Computed values

When monoclinic Hf2NiRh in No. 11 is calculated with r2SCAN, the formation energy per atom is -0.69 eV atom⁻¹. We ran r2SCAN+rVV10 on orthorhombic Rb3SbSe4 in No. 62 and found that its formation energy per atom is -1.03 eV atom⁻¹. We ran r2SCAN on orthorhombic Eu2PdZn in No. 26 and found that its formation energy per atom is -0.53 eV atom⁻¹. We ran r2SCAN on cubic Ti3Ni in No. 223 and found that its formation energy per atom is -0.18 eV atom⁻¹. We ran r2SCAN on tetragonal Sc5Mg2Pd2Au in No. 127 and found that its formation energy per atom is -0.56 eV atom⁻¹. We ran r2SCAN on Pd9Cu2Sb in P4/mmm and found that its formation energy per atom is -0.16 eV atom⁻¹. We ran r2SCAN on monoclinic LaPdAuSn2 in No. 11 and found that its formation energy per atom is -0.79 eV atom⁻¹. We ran r2SCAN+rVV10 on trigonal CaPuTe2 in No. 164 and found that its formation energy per atom is -1.69 eV atom⁻¹. When hexagonal La3N2Br in No. 194 is calculated with r2SCAN, the formation energy per atom is -1.64 eV atom⁻¹. We ran r2SCAN on orthorhombic Sc5Mn2Al4 in No. 55 and found that its formation energy per atom is -0.33 eV atom⁻¹. We ran r2SCAN+rVV10 on C8H18N8O4S2 in P21/c and found that its formation energy per atom is -0.42 eV atom⁻¹. We ran r2SCAN on monoclinic CaNi3P2 in No. 12 and found that its formation energy per atom is -0.82 eV atom⁻¹.